Computed values

the aqueous cleavage of the Ti-O bond of Ti(OH)3-OSi(OH)3 (a cluster model of a silicate of Ti) by HF with H3O⁺, 3 further explicit waters, etchant at 1 mol/L, its parts already together, a path on which the metal first binds the new group; ωB97M-V/C-PCM//B3LYP-D4 (remark: this method missed its lab check; includes the metal's uptake of water; the metal may hold too few waters; forms with a further bridge, which can be much lower, were left out); Gibbs energy of the reactant complex relative to the separated reactants (25 °C): -27.7 kJ/mol; Gibbs energy of the first intermediate relative to the separated reactants (with the bond whole and a new group other than water on the metal, 25 °C): -78.9 kJ/mol; Gibbs energy of the second intermediate relative to the separated reactants (with the bond whole and a new group other than water on the metal, 25 °C): -50.9 kJ/mol; Gibbs energy of the third transition state relative to the separated reactants (Ti-O breaks, 25 °C): -30.6 kJ/mol; Gibbs energy of the product complex relative to the separated reactants (25 °C): -46.8 kJ/mol
LuSi (lutetium silicide) [#63], anti-site disordering, long-range order parameter S = 0.75, with 1 fully ordered and 0 fully disordered, static lattice, directionally averaged; PBEsol + Kubo-Greenwood (remark: not checked against measurements; the lattice partly rebuilt itself on relaxing; a cell changed shape, which a film might not allow; not fully relaxed); residual resistivity: 190 μΩ cm
gaseous NbCl5(SMe2)⁻, doublet, anion of: pentachloro(dimethyl sulfide)niobium; ωB97X-D3(BJ); largest Cl-Nb-S angle: 178 degrees
NiAl intermetallic [#221], vacancy-mediated migration of Nb, substituting for Ni, as a complex with a vacant Ni site; optB86b-vdW on r2SCAN geometries (remark: not checked against measurements); solute-vacancy binding energy (positive if they attract): 0.16 eV
hydroxylated monoclinic ZrO₂(-111) with 2.3 terminal OH, 2.3 bridging OH and 2.3 H₂O per nm², etch step *Zr + *OH + HF(g) + H2O(g) → *Zr-F + H2O(g) + H2O(g) (HF turning OH into H2O, with H2O as the proton's relay), simulation box with 1.33 nm² in-plane area; r2SCAN+rVV10; length of the new Zr-F bond in the product: 1.99 Å
adsorbed Pt monomer on Ru(0001) stretched biaxially by 3%; r2SCAN+rVV10 (remark: not checked against measurements); hopping diffusion barrier in the easiest direction: 0.514 eV
reaction Ir(MeCp)(cod)* → Ir(cod)* + (MeCp)* on Ir(111) precovered with 5.0 O per nm², 1.61 nm² cell, cod: 1,5-cyclooctadiene; harmonic transition-state theory on r2SCAN+rVV10//rev-vdW-DF2 (remark: the same calculation in rev-vdW-DF2 missed its lab check on clean surfaces' barriers; the barrier may be too high, as the path starts above the reactants' lowest state; any barrier to entering the layer is left out; the saddle is mainly another motion than the bond's breaking; may be too fast, as any rise to the separated fragments isn't counted); log10 of the reaction probability per collision from the gas (300 °C, if the layer doesn't block it): 0.0
Nb((CH₃)₃CN)(N(CH₃)₂)3 + CH₃OH → Nb((CH₃)₃CNH)(N(CH₃)₂)3(CH₃O) (addition, gas phase); r2SCAN-D4//ωB97X-D3(BJ) (remark: not checked against measurements); activation enthalpy at 298 K (from separated reactants, singlet path): 0.9 kJ/mol
wurtzite AlN, N-site vacancy adjacent to Al-site Si, spin magnetic moments of 1 and 0 μB in charge states -1 and -2, respectively, metastable in charge state -2; HSE06 hybrid DFT (remark: one charge is never the lowest (negative U); such values missed their lab check); emission width at 0 K (hole capture at charge -2): 0.53 eV
isolated Cd atom on free-standing monolayer octahedral (1T) PtSe₂ with one Pt site vacant; HSE06+rVV10 on r2SCAN+rVV10 geometries (remark: the same calculation in r2SCAN+rVV10 missed its lab check; may not be converged); energy relative to the free atom (at the transition state for passing through): -0.45 eV; energy relative to an adatom on the pristine sheet (at the transition state for passing through): -0.19 eV
Cu [#225], sulfur atoms randomly occupying copper lattice sites, 2.9 defects per 100 lattice sites; DFT (PBEsol); shortest distance from S to the nearest S: 3.02 Å; shortest distance from S to the nearest Cu: 2.29 Å; shortest distance from Cu to the nearest Cu: 2.46 Å
SiHF3 adsorbed on Pt(111); r2SCAN+rVV10//rev-vdW-DF2 (remark: the same calculation in rev-vdW-DF2 missed its lab check on binding energies; some starts fell apart, so it may be short-lived); harmonic free energy of adsorption at 10 Pa (200 °C): 0.76 eV; harmonic free energy of adsorption at 10 Pa (300 °C): 0.97 eV; harmonic free energy of adsorption at 10 Pa (400 °C): 1.18 eV
C [#227], Sc substitutional, net spin moment: 1 μB for charge 0, 0 μB for charge -1; HSE06 hybrid DFT (remark: such values missed their lab check); relaxation energy (charge 0, from the geometry of charge -1): 0.50 eV; Huang Rhys factor (charge 0, from the geometry of charge -1): 15; effective phonon energy (charge 0, along the 0/-1 configuration coordinate): 35 meV; relaxation energy (charge -1, from the geometry of charge 0): 0.41 eV; Huang Rhys factor (charge -1, from the geometry of charge 0): 18; effective phonon energy (charge -1, along the 0/-1 configuration coordinate): 23 meV
amorphous In-Ga-Zn-O (In:Ga:Zn = 2:3:1), Ga atom (neighbours O at 1.81, 1.87 and 1.89 Å; H at 1.61 Å; nearest metal Zn at 3.01 Å; 1.61 Å from the defect) at an O vacancy holding one H (charge +1; as H on metal; the missing O was bonded to 2 In, 1 Ga and 1 Zn; nearest metals Ga at 2.1 Å, In at 2.2 Å, Zn at 2.3 Å, In at 2.9 Å and Ga at 3.5 Å); r2SCAN ΔSCF (remark: not checked against measurements; a learned potential made the glass; without the cell's charged background, about 0.2 eV higher per unit of positive charge); core-level Ga 2p binding-energy shift (relative to its element's mean in the defect-free film): -0.56 eV
gaseous S(OEt)2⁻, doublet, anion of: diethoxosulfur; ωB97X-D3(BJ); Hirshfeld charge on the S atom: -0.16 e; Hirshfeld charge on each ethoxo ligand: -0.41 e; Hirshfeld spin population on the S atom: 0.64; Hirshfeld spin population on each ethoxo ligand: 0.17
Mg,Ta co-doped antipolar orthorhombic Pbca Hf₀.₅Zr₀.₅O₂ with 6.25% Mg and 12.5% Ta on the cation sites, stress-free, Hf₁₃Zr₁₃Ta₄Mg₂O₆₄ SQS supercell, one configuration; HSE06 on r2SCAN+rVV10 geometries (remark: not checked against measurements); energy relative to the polar Pca21 phase: -4.3 meV per formula unit